DFT results

| formula | space group | theory | remark | static ε_r |
|---|---|---|---|---|
| triclinic NaBaAgSnTe3S | P1, #1 | DFT (r2SCAN) | doubtful | 13.3 |
| SrSnF6 | Fm-3m | DFT (r2SCAN) | - | 4.3 |